Mg3HgSe4 (space group P-43m) by r2SCAN+rVV10 → a-axis lattice thermal conductivity at room temperature (r2SCAN, phonon BTE) 3.04 W/(m K), κ_L along b at room temperature (r2SCAN, phonon BTE) 3.04 W/(m K), c-axis lattice thermal conductivity at room temperature from the Boltzmann transport equation with r2SCAN 3.04 W/(m K), Λ at κ_cum/κ_L = 0.5 (r2SCAN phonon BTE, 300 K) 17.4 nm, directionally averaged lattice thermal conductivity κ_l at room temperature for a monoisotopic composition (Peierls–Boltzmann equation, r2SCAN) 3.13 W/(m K), four-phonon contribution to the total scattering rate of heat-carrying phonons at room temperature (BTE, r2SCAN) 26.6 %
TaMn2 (space group Fd-3m) by r2SCAN meta-GGA → spectrally averaged (400–700 nm) volume-normalised absorption of a small nanosphere in water 10.1 μm² per μm³